Compound  Space group  Functional  Spectral position of the reflectivity minimum [nm]  Reflectance at the local minimum of the reflection spectrum [%]
KB6  Pm-3m, No. 221  DFT (r2SCAN)  550  0.0